[LAK on r2SCAN geometries] InGaZnO4 (amorphous, low density, 4.75 g/cm³), In atom (bonded to 6 O; 3.47 Å from the defect) at interstitial H (charge -1; as H on metal; nearest metals Ga at 1.7 Å, Zn at 1.8 Å, Ga at 3.1 Å, In at 3.4 Å and In at 3.5 Å) (remark: such values missed their lab check, which had only other elements; a learned potential made the glass; usually not the lowest form at this charge): ¹¹⁵In quadrupole coupling C_Q (eQV_zz/h) = -214 MHz